Computed values

Task: estimate the PET-MAD-S 1.6 (machine-learned potential) result for rhombohedral Al4NPSb2 [R3m, #160] (remark: without LO-TO splitting).
Answer: highest-frequency Γ mode without LO–TO splitting 712 cm⁻¹